DFT results

formula; symmetry; theory; result
spinel MgSc2Se4; -; DFT-r2SCAN; electronic contribution to the dielectric constant 6.64
Sr2(SeO3)(TeO3); P21/m; DFT-r2SCAN; magnetic moment 0.00 μB per atom
AuSbO4; Cmmm; r2SCAN+rVV10; cell volume per atom 13.8 Å³/atom
K2NiH6; Fm-3m, No. 225; r2SCAN+rVV10; "max. Brillouin FOM (n⁷p²/ρv) 130.4 10⁻⁹ m² s/kg; pressure derivative of the average refractive index (dn/dP) 19.88 10⁻³ per GPa; maximum stress-optic constant C 7.9 per TPa; highest AO figure of merit for longitudinal acoustic waves 7.08 10⁻¹⁵ s³/kg"
ScAlSe3; Ama2; derived from a calculation of effective masses (r2SCAN on HSE06+D3's structure, without spin-orbit coupling); avg. in-plane mh* from r2SCAN 0.39 m0
NaCl-type ZrS; -; DFT-r2SCAN; "transparency bandwidth above the lowest plasmon energy 0.31 eV; bandwidth of hyperbolic dispersion 0.00 eV; C*ab 4; color coordinate L* 94; colour coordinate a* -1; b* 4"
BaAc2PtO5; Pnma, No. 62; DFT-r2SCAN; "density 8.71 g/cm³; ΔE vs. competing phases 37 meV per atom; atomization energy per atom 6.02 eV per atom"
LiCu4In; F-43m, No. 216; DFT-r2SCAN; formation enthalpy -0.10 eV per atom